formula	space group	case	theory	remark	result
OH-terminated amorphous HfO2 (6.7 OH nm⁻²)	-	reaction OH* + Hhfac → hfac* + H2O (Hhfac = hexafluoroacetylacetone (enol)), supercell area 1.19 nm², p_gas = 10 Pa	transition-state theory on ωB97M-V//r2SCAN+rVV10	r2SCAN+rVV10 missed its lab check on sticking probabilities; one patch of a glass that a learned potential made; with estimated vibrations	log10 of the reaction probability at 250 °C 0.0
amorphous In-Ga-Zn oxide (In:Ga:Zn = 2:1:1)	-	In atom (neighbours O at 2.11, 2.15, 2.21, 2.21 and 2.22 Å; nearest metal Ga at 3.13 Å; 2.25 Å from the defect) at an O vacancy (charge +1; the missing O was bonded to 3 In and 1 Zn; nearest metals In at 2.0 Å, Zn at 2.1 Å, In at 2.3 Å, In at 2.3 Å and In at 3.7 Å)	LAK on r2SCAN geometries	a learned potential made the glass; it may ionize in a larger cell; this form is never the stable one in HSE06	s-orbital spin population in the atom's PAW sphere 0.019 electrons; on-site p spin magnetisation within the PAW radius 0.015 electrons; d-orbital spin population in the atom's PAW sphere 0.004 electrons
β-Si3N4	P6_3/m	sulfur at the nitrogen position, N site, CN = 3 (Si), d_avg = 1.73 Å, M = 1 μB (q = 0), 0 μB (q = -1)	DFT (r2SCAN)	one charge is never the lowest (negative U); such barriers missed their lab check, and real ones can be far lower	classical electron capture barrier at charge 0 from the configuration coordinate diagram 0.07 eV; E_b (Marcus), electron capture, q = 0 0.08 eV; Marcus barrier height for hole trapping at the defect with charge -1 0.66 eV
gas-phase ion-pair dissociation e⁻ + SbHBr2 → SbHBr⁺ + Br⁻ + e⁻	-	-	r2SCAN-D4//ωB97X-D3(BJ)	not checked against measurements	0 K thermochemical threshold energy 7.85 eV
near-interface H interstitial in SiO2/Si(110)	-	5.2 Å from interface 2 in a-SiO2, bonded to 1 O for q = +1 and to 1 Si for q = -1	hybrid DFT (HSE06)	one site in one model; shallow levels aren't counted; its depth differs with its charge	thermodynamically stable charge state across the entire band gap of Si 1 e
first transition state in the aqueous oxidation of the Si-Ge bond of Si(OH)3-GeH3 (a cluster model of SiGe) by HO2⁻	-	3 further explicit waters, etchant at 1 mol/L, multistep oxidation; at this point: Si-O forms	ωB97M-V/SMD//B3LYP-D4	-	Wiberg bond order between the central Si and the leaving Ge 0.85; IAO atomic charge at the Si centre 1.57 e; IAO atomic charge on the departing Ge atom 0.10 e; Wiberg index of the developing Si···O bond 0.21
TiO2 in the brookite structure with substitution of 3 Sn for Ti per 8 f.u.	-	quasi-random site occupation (one cell), zero-stress geometry	DFT-PBEsol	the same calculation in r2SCAN+rVV10 missed its lab check; these methods wrongly put other TiO2 phases below rutile; the brookite cell's phonons weren't tested	relative phase energy E − E(rutile) 25.5 meV per formula unit
amorphous In-Ga oxide (In:Ga = 1:1)	-	In atom (bonded to 5 O; 2.97 Å from the defect) at interstitial H (charge -1; as H on metal; nearest metals In at 1.8 Å, Ga at 2.3 Å, Ga at 2.9 Å, In at 3.0 Å and Ga at 3.2 Å)	DFT (r2SCAN)	such values missed their lab check, which had only other elements; a learned potential made the glass; usually not the lowest form at this charge	¹¹⁵In quadrupole coupling C_Q (eQV_zz/h) -218 MHz; EFG asymmetry parameter η 0.55